Simulation summary

Al$_4$CaCu [Cmcm, #63] | r2SCAN+rVV10 | ω$_p$,mid/ω$_p$,max (principal values) 0.84 | solar absorptivity of a planar surface 33 % | visible light transmittance of a film 10 nm thick 13 % | plasmonic quality factor −ε$_1$/ε$_2$ at 633 nm 0.11 | optical reflectance for 633 nm light 63 % | reflectance difference between polarizations at 633 nm 8 points
cubic Laves phase Pt$_2$Sr (1 1 1) | r2SCAN+rVV10 | E$_{surf}$ 1.4 J/m²
AsC$_2$Th$_2$ [C2/m, #12] | r²SCAN | magnetic moment per atom 0.0 μB per atom
LiMg$_6$Rh$_2$ [P4$_2$/mnm, #136] | anisotropic Eliashberg theory in r2SCAN | superconducting transition temperature from anisotropic Eliashberg theory in r2SCAN, including any correction for spin-orbit coupling 0.0 K
B$_2$Bi$_2$Rh$_6$Sn$_3$ [P$\bar{6}$2m, #189] | the Boltzmann equation for a metal (on r2SCAN's electron-phonon coupling, with PBEsol's spin-orbit correction) | r2SCAN electron mean free path at 300 K, including any spin-orbit correction 5.4 nm | resistivity due to phonon scattering at 300 K, calculated with the r2SCAN functional and any correction for spin-orbit interaction 60.24 μΩ-cm | ρ(300 K) for 8 nm × 8 nm wire (r2SCAN, SOC-corrected where applicable) 76.8 μΩ-cm | Drude transport lifetime τ$_{tr}$ at T = 300 K 12.98 fs | maximum-to-minimum directional resistivity ratio from r2SCAN with any spin-orbit coupling correction 2.15 | minimum over directions of the phonon-limited resistivity ρ at 300 K (r2SCAN, with SOC correction if any) 49.49 μΩ-cm
Rb2Mo(O2)4 [P21/c] | r2SCANh | magnetic moment per atom 0.0 μB per atom
In$_6$O$_{12}$Te [R$\bar{3}$, #148] | HSE | calculated smallest direct band-gap energy E$_g$,dir 2.93 eV | calculated SOC-corrected band gap 2.93 eV
Hg3HfTe2Cl6 [P21/c] | AMSET (on r2SCAN's bands) | photodiode electron mobility μ$_n$ 1.6 cm²/Vs | hole drift mobility in the photodiode 0.8 cm²/Vs
LaO$_6$RuSrZn [P2$_1$, #4], temperature: 300 | r²SCAN (remark: without scattering by spins) | lattice thermal conductivity along the most conductive direction at 300 K (BTE, r2SCAN) 3.33 W/(m K) | average LTC at 300 K excluding isotope scattering, from r2SCAN Boltzmann transport calculations 3.14 W/(m K) | r2SCAN phonon thermal conductivity in the a direction at 300 K from Boltzmann transport theory 3.33 W/(m K) | lattice thermal conductivity along the b axis at 300 K (BTE, r2SCAN) 2.93 W/(m K) | κ$_L$ along c at 300 K (r2SCAN-BTE) 3.12 W/(m K)
chalcopyrite AlCuS$_2$ | r2SCAN+rVV10 | formation energy from the elements -1.0 eV atom⁻¹
CaF$_6$Ti [Fm$\bar{3}$m, #225] | full matrix elements in PBEsol, on HSE06's bands | mobility of holes computed using the full matrix elements 0.6 cm²/Vs
Ba$_2$In [Pnma, #62] | r2SCAN+rVV10 (remark: the magnetic order is undecided) | magnetic moment per atom 0.1 μB per atom